Simulation summary

Formula; Space group; System; Functional; Remark; Result
ordered CdS0.75Se0.25; C2/m, monoclinic; Cl atom occupying a S lattice site (site 2 of 2), substitution level 1/12; MS1; doubtful: it includes the strain energy of another functional's geometry; substitution energy -0.71 eV
CsVMo2O8; P-3m1, trigonal; -; r2SCAN; -; max. atomic spin moment m_s 1.495 μB
YbCuSb; P63mc, hexagonal; (11-20) facet, 6.7 Å thick; r2SCAN; doubtful: it includes the strain energy of another functional's geometry; E_surf 1.05 J/m2
Al7P2AsSb4; R3m, rhombohedral; Ge atom occupying a Sb lattice site (site 1 of 4), substitution level 1/16; r2SCAN+D3(BJ); doubtful: the moment doesn't fit the electron count, so bands are partly filled on this k-mesh; "total spin magnetic moment of the cell 0.555 μB; max. atomic spin moment m_s 0.059 μB"